Calculated properties

- hexagonal La2O3 (P-3m1), Hf on La's site next to Si on La's site: DFT (r2SCAN) (remark: the host may rearrange around Hf_La–Si_La(+4); the host may rearrange around Hf_La–Si_La(+5)) transition level above valence band (+5/+4) -0.26 eV
- LaPt<sub>2</sub>B<sub>2</sub>C (No. 139), (001) facet, outermost layer a half layer of Pt, subsurface B: DFT (r2SCAN) surface energy 1.63 J/m2
- K<sub>2</sub>B<sub>12</sub>F<sub>12</sub> (No. 15), (110) facet, outermost layer 2 F (out of 3 F), subsurface a half layer of K, F (out of 3 F) and 2 B, from the bulk band edges: DFT (r2SCAN) ionization energy 6.43 eV
- Al4SnO7 (Pmn21), (100) surface, ending in half a plane of SnO over AlO: DFT (r2SCAN) outer atoms move out from slab middle (Sn) -0.07 Å, outer atoms move out from slab middle (O) -0.03 Å
- La<sub>2</sub>PdCu (No. 38), (011) facet, outermost layer a half layer of La, subsurface La and Pd and, on the other side, outermost layer a half layer of La, subsurface Cu: DFT (r2SCAN) mean surface energy 1.05 J/m², mean tensile surface stress averaged over directions 1.1 N/m
- Sr<sub>2</sub>Au<sub>3</sub>Si (No. 25), (010) facet, outermost layer SrAu<sub>2</sub>, subsurface SrAuSi: DFT (r2SCAN) work function 3.24 eV
- ScAl7N8 (Cm), N on Al's site, site 2a at 0.51 0 0.01: hybrid DFT (HSE06) zero phonon line (hole capture at charge -1) 2.72 eV, relaxation energy (hole capture at charge -1) 0.97 eV, mean phonon energy (hole capture at charge -1) 100 meV, lower bound on the Huang Rhys factor (hole capture at charge -1) 9.7, classical barrier to nonradiative capture (hole capture at charge -1) 0.79 eV, emission peak if radiative (hole capture at charge -1) 1.75 eV
- SrIn2O4 (Pnma), interstitial Sr: r2SCAN with HSE06 band edges (remark: further charges may be stable) unpaired electrons (charge +2) 0.00, unpaired electrons (charge +1) 1
- GaAlN2 (Pmc21), N on Ga's site: r2SCAN with HSE06 band edges unpaired electrons (charge +2) 0.00, unpaired electrons (charge +1) 1, unpaired electrons (charge 0) 0.00, unpaired electrons (charge -1) 1, unpaired electrons (charge -2) 0.00
- monoclinic Cu2CdGeSeS3 (Cm, No. 8), Mg substituting for Cu (MgCu): r2SCAN with HSE06 band edges transition level above valence band (+1/0) 1.40 eV, transition level below conduction band (+1/0) 0.01 eV
- β-TeO<sub>2</sub> (No. 61), (010) facet, outermost layer O, subsurface Te, O and O: r2SCAN+rVV10 tensile surface stress averaged over directions -0.1 N/m
- Ba<sub>3</sub>SnP<sub>3</sub> (No. 14), Se-on-P substitution (Se<sub>P</sub>), crystallographic site 4e, x/a = 0.26, y/b = 0.7, z/c = 0.87: hybrid DFT (HSE06) transition level above valence band (+1/-1) 1.00 eV, transition level below conduction band (+1/-1) 0.38 eV
- Ca<sub>3</sub>YSe<sub>4</sub> (No. 65), (201) facet, outermost layer Ca<sub>3</sub>YSe<sub>4</sub>, subsurface Ca<sub>3</sub>YSe<sub>4</sub>: r2SCAN+rVV10 surface energy 0.62 J/m2
- BaAl<sub>2</sub>Te<sub>4</sub> (No. 125), (210) facet, outermost layer BaTe (out of BaAl<sub>2</sub>Te<sub>2</sub>), subsurface Te, Al<sub>2</sub>Te (out of BaAl<sub>2</sub>Te<sub>2</sub>) and Te, from the bulk band edges: r2SCAN+rVV10 electron affinity 2.60 eV
- SrMg<sub>2</sub>S<sub>3</sub> (No. 164), Mg-on-Sr antisite defect (Mg<sub>Sr</sub>): r2SCAN with HSE06 band edges transition level above valence band (+2/+1) 0.25 eV, transition level below conduction band (+2/+1) 3.29 eV, transition level above valence band (+1/0) 0.31 eV, transition level below conduction band (+1/0) 3.22 eV
- MgAs<sub>2</sub> (No. 98), (211) facet, outermost layer As, subsurface MgAs and, on the other side, outermost layer Mg, subsurface As: DFT (r2SCAN) mean surface energy 0.67 J/m², mean tensile surface stress averaged over directions 0.2 N/m
- Ca<sub>4</sub>SiN<sub>4</sub> (No. 14), (001) facet, outermost layer Ca, subsurface N: DFT (r2SCAN) empty surface states below conduction bottom 0.98 eV, tensile surface stress averaged over directions 1.0 N/m
- Sr6Pd2Au (P-31m), (0001) surface, ending in half a plane of Au over 3 Sr: DFT (r2SCAN) surface energy 0.47 J/m2
- monoclinic Nb<sub>6</sub>C<sub>5</sub>, (010) facet, outermost layer a half layer of Nb<sub>2</sub>C, subsurface 2 C: DFT (r2SCAN) surface energy 2.66 J/m2
- Ba<sub>2</sub>AlS<sub>4</sub> (No. 2), (100) facet, outermost layer S, subsurface AlS, from the bulk band edges: hybrid DFT (HSE06) electron affinity 2.67 eV
- zinc-blende ZnTe, Al–Al defect pair (Al<sub>Zn</sub>–Al<sub>Zn</sub>): hybrid DFT (HSE06) binding energy (positive if they attract) (Fermi level at the valence band's top) -0.34 eV, binding energy (positive if they attract) (Fermi level at mid-gap) -0.34 eV, binding energy (positive if they attract) (Fermi level at the conduction band's bottom) 0.66 eV, binding energy (positive if they attract) (between neutral defects) 0.66 eV
- KNb<sub>3</sub>O<sub>8</sub> (No. 63), Ni-on-Nb substitution (Ni<sub>Nb</sub>): hybrid DFT (HSE06) transition level above valence band (+3/+2) 0.25 eV, transition level below conduction band (+3/+2) 3.87 eV, transition level above valence band (+2/+1) 0.67 eV, transition level below conduction band (+2/+1) 3.45 eV, transition level above valence band (+1/-1) 2.11 eV, transition level below conduction band (+1/-1) 2.01 eV
- ordered CuGa<sub>0.5</sub>Al<sub>0.5</sub>O<sub>2</sub> (No. 164), (10-11) facet, outermost layer a half layer of Ga, subsurface O: DFT (r2SCAN) theoretical gap at face 0.00 eV
- AlRhCl6 (C2): r2SCAN+rVV10 theoretical band gap 2.16 eV
- Ti<sub>7</sub>TaN<sub>8</sub> (No. 225), dilute Mn impurity: DFT (r2SCAN) (remark: it replaces Ta) heat of solution at saturation -0.21 eV, change of volume -1.4 Å³ per solute atom, solute moment 3.7 μB
- Pb<sub>3</sub>(PO<sub>4</sub>)<sub>2</sub> (No. 15), (11-1) facet, outermost layer O, subsurface PbO<sub>3</sub>, from the bulk band edges: hybrid DFT (HSE06) electron affinity 2.86 eV
- LaGaTeO<sub>6</sub> (No. 163), (10-11) facet, outermost layer a half layer of La, subsurface O: DFT (r2SCAN) filled surface states above valence top 0.60 eV, empty surface states below conduction bottom 0.50 eV, tensile surface stress averaged over directions 0.4 N/m
- Mg<sub>2</sub>PdIn (No. 123), (102) facet, outermost layer Mg, subsurface PdIn: DFT (r2SCAN) tensile surface stress averaged over directions 1.7 N/m
- Ba<sub>2</sub>BN<sub>2</sub>F (No. 62), Be-on-B substitution (Be<sub>B</sub>): DD-RSH-CAM transition level above valence band (0/-1) 1.85 eV, transition level below conduction band (0/-1) 2.98 eV
- TlAlI<sub>4</sub> (No. 14), (010) facet, outermost layer I (out of AlI<sub>2</sub>), subsurface I, AlI (out of AlI<sub>2</sub>) and I: r2SCAN+rVV10 theoretical gap at face 3.78 eV
- LaAsO<sub>4</sub> (No. 88), Si-on-As substitution (Si<sub>As</sub>): r2SCAN with HSE06 band edges transition level above valence band (0/-1) 1.68 eV, transition level below conduction band (0/-1) 4.59 eV
- Ti2TlC (P63/mmc), (0001) surface, ending in half a plane of Tl over Ti: DFT (r2SCAN) tensile surface stress averaged over directions 3.3 N/m